With r2SCAN+rVV10, we obtain for PtMgTe2Br2 (space group P3m1) a ρ_calc of 6.27 g/cm3, a ΔE vs. competing phases of 32 meV atom⁻¹ and a cohesive energy of 3.69 eV atom⁻¹.